| Formula | Space group | System | Functional | Remark | Result |
|---|---|---|---|---|---|
| NbN | Fm-3m | - | r2SCAN | - | average DOS within approximately ±0.2 eV of the Fermi level 0.476 states/eV per atom; mean Fermi velocity ⟨vF⟩ 8.586 10⁵ m/s |
| SiGa | I-4m2 | - | PBEsol | - | average DOS within approximately ±0.2 eV of the Fermi level 0.417 states/eV per atom; mean Fermi velocity ⟨vF⟩ 11.83 10⁵ m/s |
| FeMn3Ge4 | R3 | - | PBEsol | - | average DOS within approximately ±0.2 eV of the Fermi level 0.552 states/eV per atom; spin polarization P close to the Fermi level -51.49 %; maximum spin magnetic moment on a single atom 2.089 μB |
| PtIrGe2 | Pmn2_1 | (001) biaxial strain, ε∥ = +1.6%, ε⊥ = 0 | r2SCAN | - | average DOS within approximately ±0.2 eV of the Fermi level 0.147 states/eV per atom; strain energy 10.45 meV/atom; mean in-plane stress σ∥ (positive = tensile) 6.522 GPa |
| WC-type MoP | - | -0.8% isotropic strain within the (0001) plane | WC | - | average DOS within approximately ±0.2 eV of the Fermi level 0.371 states/eV per atom; mean Fermi velocity ⟨vF⟩ 6.467 10⁵ m/s; strain energy 2.052 meV/atom; mean in-plane stress σ∥ (positive = tensile) -3.136 GPa |
| Heusler InCo2Fe | Fm-3m | - | revPBE | doubtful | average DOS within approximately ±0.2 eV of the Fermi level 0.491 states/eV per atom; spin polarization P close to the Fermi level -17.24 % |
| ordered NbSe0.5Te1.5 | - | two-dimensional crystal, uniaxial ε = +0.8% along the shortest lattice translation | PW91 | - | average DOS within approximately ±0.2 eV of the Fermi level 0.849 states/eV per atom |
| Mn2PBiS6 | - | two-dimensional crystal | PBE | - | average DOS within approximately ±0.2 eV of the Fermi level 0.359 states/eV per atom; spin polarization P close to the Fermi level 96.68 %; maximum spin magnetic moment on a single atom 3.692 μB |
| Nb3HfN4 | Imm2 | (100) biaxial strain, ε∥ = +3%, ε⊥ = 0 | r2SCAN | - | average DOS within approximately ±0.2 eV of the Fermi level 0.360 states/eV per atom; strain energy 42.67 meV/atom; mean in-plane stress σ∥ (positive = tensile) 19.85 GPa |
| AlAg2Co | R-3m | - | LDA | - | average DOS within approximately ±0.2 eV of the Fermi level 0.829 states/eV per atom; mean Fermi velocity ⟨vF⟩ 3.191 10⁵ m/s; spin polarization P close to the Fermi level -60.74 %; maximum spin magnetic moment on a single atom 1.690 μB |
| WCrO6 | P4/mmm | at 6 GPa | PBE | - | average DOS within approximately ±0.2 eV of the Fermi level 0.398 states/eV per atom |
| CdSnTe2 | C2/m | same cell size and shape as SnGeTe2 | r2SCAN | - | average DOS within approximately ±0.2 eV of the Fermi level 0.226 states/eV per atom; mean Fermi velocity ⟨vF⟩ 6.354 10⁵ m/s |